Computed values

r²SCAN predicts that a Zn atom (bonded to 4 O; 3.88 Å from the defect) at interstitial H (charge -1; as H on metal; nearest metals Zn at 1.6 Å, Zn at 1.9 Å, In at 2.0 Å, Zn at 2.2 Å and In at 3.4 Å) in amorphous In-Ga-Zn oxide (In:Ga:Zn = 5:1:6) (remark: such values missed their lab check; a learned potential made the glass; usually not the lowest form at this charge) has an electric quadrupole interaction constant C_Q(⁶⁷Zn) of -9.8 MHz and a quadrupolar asymmetry parameter η_Q of 0.55.

r²SCAN gives a Zn atom (bonded to 4 O; 3.15 Å from the defect) at an O vacancy (charge 0; the missing O was bonded to 2 Ga and 1 Zn; nearest metals Ga at 1.5 Å, Ga at 1.6 Å, Zn at 2.4 Å, Zn at 3.1 Å and Ga at 3.2 Å) in non-crystalline Ga-Zn oxide of metal composition Ga:Zn = 2:1 (remark: such values missed their lab check; a learned potential made the glass) an electric quadrupole interaction constant C_Q(⁶⁷Zn) of -26.5 MHz and a quadrupolar asymmetry parameter η_Q of 0.86.

LAK on r2SCAN geometries gives a Zn atom (bonded to 4 O; 2.17 Å from the defect) at an O vacancy with one H 2.6 Å away (charge -1; as H on metal; the missing O was bonded to 1 In, 1 Ga and 2 Zn; the metals nearest to the vacant site are Ga at 1.6 Å, In at 1.7 Å, Zn at 2.2 Å, Zn at 2.3 Å and Zn at 3.6 Å) in amorphous In-Ga-Zn-O (In:Ga:Zn = 2:1:1) (remark: such values missed their lab check; a learned potential made the glass; metals trap two of the electrons, and in HSE06 such forms are almost never as stable as charge +1; the sign means little, as η is near 1) an electric quadrupole interaction constant C_Q(⁶⁷Zn) of -29.8 MHz.

HSE06 on r2SCAN geometries predicts that a Zn atom (bonded to 4 O; 2.41 Å from the defect) at an O vacancy holding one H (charge +1; as H on metal; the missing O was bonded to 1 Ga and 3 Zn; nearest metals Zn at 1.8 Å, Zn at 1.9 Å, Zn at 2.8 Å, Ga at 3.0 Å and Zn at 3.2 Å) in non-crystalline Ga-Zn oxide of metal composition Ga:Zn = 1:2 (remark: such values missed their lab check; a learned potential made the glass; includes a lasting rearrangement of the glass) has an electric quadrupole interaction constant C_Q(⁶⁷Zn) of 43.7 MHz.

r²SCAN predicts that a Zn atom (neighbours O at 1.93, 1.98, 2.02 and 2.40 Å; nearest metal Zn at 2.98 Å; 2.41 Å from the defect) at interstitial H (charge +1; as a hydroxyl; nearest metals Zn at 2.3 Å, Zn at 2.4 Å, Zn at 2.5 Å, Zn at 2.6 Å and Zn at 3.1 Å) in amorphous In-Zn oxide (In:Zn = 1:5) (remark: such values missed their lab check; a learned potential made the glass) has an electric quadrupole interaction constant C_Q(⁶⁷Zn) of 31.7 MHz and a quadrupolar asymmetry parameter η_Q of 0.65.

LAK on r2SCAN geometries predicts that a Zn atom (bonded to 5 O; to 4 O without the defect; 3.96 Å from the defect) at an O vacancy (charge +2; the missing O was bonded to 3 In; nearest metals In at 2.3 Å, In at 2.5 Å, In at 2.8 Å, In at 3.0 Å and In at 3.1 Å) in amorphous In-Ga-Zn-O (In:Ga:Zn = 4:1:1) (remark: such values missed their lab check; a learned potential made the glass) has an electric quadrupole interaction constant C_Q(⁶⁷Zn) of 17.8 MHz.

LAK on r2SCAN geometries gives a Zn atom (bonded to 3 O; to 4 O without the defect; 2.74 Å from the defect) at interstitial H (charge -1; as a hydroxyl; nearest metals Zn at 2.2 Å, In at 2.5 Å, Zn at 2.5 Å, Zn at 2.6 Å and Zn at 2.7 Å) in amorphous In-Zn oxide (In:Zn = 1:2) (remark: such values missed their lab check; a learned potential made the glass; it may ionize in a larger cell; metals trap two of the electrons, and in HSE06 such forms are almost never as stable as charge +1; includes a lasting rearrangement of the glass) an electric quadrupole interaction constant C_Q(⁶⁷Zn) of 8.7 MHz.

HSE06 on r2SCAN geometries gives a Zn atom (bonded to 4 O at 1.94 to 2.00 Å) (the highest in coupling of 3 such) in amorphous Ga-Zn oxide (Ga:Zn = 1:5) (defect-free, quenched sample 7) (remark: such values missed their lab check; a learned potential made the glass) an electric quadrupole interaction constant C_Q(⁶⁷Zn) of 10.2 MHz.

r²SCAN predicts that a Zn atom (bonded to 4 O; 2.99 Å from the defect) at an O vacancy (charge 0; the missing O was bonded to 2 Ga and 1 Zn; nearest metals Zn at 1.5 Å, Ga at 1.6 Å, Ga at 2.5 Å, Zn at 3.0 Å and Ga at 3.3 Å) in non-crystalline Ga-Zn oxide of metal composition Ga:Zn = 1:1 (remark: such values missed their lab check; a learned potential made the glass) has an electric quadrupole interaction constant C_Q(⁶⁷Zn) of 39.0 MHz and a quadrupolar asymmetry parameter η_Q of 0.55.

LAK on r2SCAN geometries predicts that a Zn atom (bonded to 4 O; to 5 O without the defect; 3.98 Å from the defect) at interstitial H (charge -1; as a hydroxyl; nearest metals In at 2.4 Å, In at 2.7 Å, In at 2.7 Å, In at 3.3 Å and In at 3.4 Å) in non-crystalline In-Zn oxide of metal composition In:Zn = 2:1 (remark: such values missed their lab check; a learned potential made the glass; it may ionize in a larger cell; metals trap two of the electrons, and in HSE06 such forms are almost never as stable as charge +1; the sign means little, as η is near 1) has an electric quadrupole interaction constant C_Q(⁶⁷Zn) of -30.7 MHz.

r²SCAN predicts that a Zn atom (bonded to 4 O at 1.92 to 2.00 Å) in amorphous In-Ga-Zn oxide (In:Ga:Zn = 1:4:1) (defect-free, quenched sample 5) (remark: such values missed their lab check; a learned potential made the glass) has an electric quadrupole interaction constant C_Q(⁶⁷Zn) of 12.6 MHz and a quadrupolar asymmetry parameter η_Q of 0.70.

r²SCAN predicts that a Zn atom (bonded to 4 O; 2.12 Å from the defect) at an O vacancy (charge +2; the missing O was bonded to 2 Ga and 2 Zn; nearest metals Ga at 1.7 Å, Zn at 2.1 Å, Ga at 2.5 Å, Zn at 2.7 Å and Ga at 3.1 Å) in low-density non-crystalline InGaZnO4 (mass density 4.75 g/cm³) (remark: such values missed their lab check; a learned potential made the glass; includes a lasting rearrangement of the glass) has an electric quadrupole interaction constant C_Q(⁶⁷Zn) of -9.8 MHz and a quadrupolar asymmetry parameter η_Q of 0.87.